Simulation summary

Formula	Method	Remark	Result
crystal of germanium grown at 650 °C with gallium impurities at a density of 10^20.27 cm⁻³	VASP (PBEsol with hybrid band edges)	-	decimal logarithm of the hole number density per cubic centimetre 20.27
4H-SiC, doped with 10^17.8 cm⁻³ Al, grown at 1875 °C with anion share 1 and 10^−1.7 bar of hydrogen	our DFT code (r2SCAN)	hydrogen from H2 or its compound with the anion, whichever gives it the lower chemical potential	decimal logarithm of the hole number density per cubic centimetre 17.31; acceptor binding energy 0.160 eV; base-10 logarithm of the compensating charge per cubic centimeter 12.54; dopant chemical potential relative to saturation -1.76 eV
ZnTe co-doped with 10^16.3 cm⁻³ Li and 10^20.7 cm⁻³ S and grown at 770 °C with an anion share of 0.96	HSE (33% exact exchange) defect energies in mass action	-	decimal logarithm of the hole number density per cubic centimetre 17.35; base-10 logarithm of the compensating charge per cubic centimeter 12.41; dopant chemical potential relative to saturation -0.117 eV
SnSe grown at 450 °C (anion share 1) with Na at a doping level of 10^19 cm⁻³	our DFT code (r2SCAN)	-	decimal logarithm of the hole number density per cubic centimetre 19.89; acceptor binding energy 0.00104 eV; base-10 logarithm of the compensating charge per cubic centimeter 13.17; dopant chemical potential relative to saturation -0.281 eV
crystal of silicon grown at 1125 °C with gallium impurities at a density of 10^20.7 cm⁻³	our DFT code (r2SCAN)	-	decimal logarithm of the hole number density per cubic centimetre 20.70; acceptor binding energy 0.0398 eV; base-10 logarithm of the compensating charge per cubic centimeter 15.73; dopant chemical potential relative to saturation 0.178 eV
WS2, doped with 10^20.61 cm⁻³ Ta, grown at 1100 °C with anion share 0.8	our DFT code (r2SCAN)	-	decimal logarithm of the hole number density per cubic centimetre 20.61; dopant chemical potential relative to saturation -0.160 eV
InP grown at 800 °C (anion share 1) with Zn at a doping level of 10^17.1 cm⁻³	our DFT code (r2SCAN)	-	decimal logarithm of the hole number density per cubic centimetre 17.08; acceptor binding energy 0.0331 eV; base-10 logarithm of the compensating charge per cubic centimeter 14.35; log₁₀ of the solute saturation concentration in cm⁻³ 18.62; dopant chemical potential relative to saturation -0.467 eV
GaP grown at 475 °C (anion share 0.7) with Mg at a doping level of 10^17.05 cm⁻³	VASP (PBEsol with hybrid band edges)	-	decimal logarithm of the hole number density per cubic centimetre 16.81; acceptor binding energy 0.0392 eV; base-10 logarithm of the compensating charge per cubic centimeter 16.25; dopant chemical potential relative to saturation 0.318 eV
GaAs grown at 550 °C (anion share 1) with Zn at a doping level of 10^19.7 cm⁻³	our DFT code (r2SCAN)	-	decimal logarithm of the hole number density per cubic centimetre 19.70; acceptor binding energy 0.0222 eV; dopant chemical potential relative to saturation -0.0268 eV